Simulation summary

With PET-OMat-S (machine-learned potential), we obtain for Pt3Co2Ni in Cmmm a B0 of 176 GPa.
Calculations on Mg4SiGe in P4/mmm, #123 with PBEsol yield a B0 of 55 GPa.